Computed values

MACE-MPA-0 (machine-learned potential) run on cubic RbCaIrH₆ [No. 216] finished: formation energy = -0.50 eV/atom
DFT-PBEsol run on trigonal Mg₅ZnS₂Te₄ [No. 156] finished: formation energy = -0.90 eV/atom
DFT-HSE06 run on cubic ZrRuNiGa [No. 216] finished: formation energy = -0.61 eV/atom
DFT-HSE06 run on cubic ordered Nb₃Te₀.₅Se₀.₅ [No. 200] finished: formation energy = -0.28 eV/atom
DFT (LDA) run on monoclinic Lu₆In₃PN₂ [No. 12] (remark: doubtful: it includes the strain energy of another functional's geometry) finished: formation energy = -1.14 eV/atom
DFT-HSE06 run on orthorhombic ordered Zr₂As₀.₅P₀.₅ [No. 74] finished: formation energy = -1.06 eV/atom
DFT-PBEsol run on hexagonal Ti₆In₂P [No. 189] finished: formation energy = -0.51 eV/atom
optB88-vdW run on rhombohedral LaNi₂Sn [No. 166] finished: formation energy = -0.50 eV/atom
optB88-vdW run on monoclinic Li₂HgGeS₂Te₂ [No. 5] finished: formation energy = -0.69 eV/atom
PET-OMat-S+D3(BJ) (machine-learned potential) run on monoclinic La₃H₃I₂ClBr₃ [No. 8] finished: formation energy = -1.80 eV/atom
WC run on orthorhombic ordered Ba₀.₅Sr₀.₅LaAg₄ [No. 71] (remark: doubtful: it includes the strain energy of another functional's geometry) finished: formation energy = -0.22 eV/atom
N12 run on tetragonal EuFeGe₃ [No. 107] finished: formation energy = -0.51 eV/atom
r²SCAN+D3(BJ)-ATM run on Sr2ZrTiO6 [Pm] finished: formation energy = -3.42 eV/atom
r²SCAN+SOC run on orthorhombic La₂CdSi [No. 47] finished: formation energy = -0.51 eV/atom
DFT-HSE06 run on rhombohedral Nb₂GaC [No. 160] finished: formation energy = -0.68 eV/atom
DFT-r2SCAN run on triclinic ordered InAl₀.₅Ga₀.₅BN₃ [No. 1] finished: formation energy = -0.64 eV/atom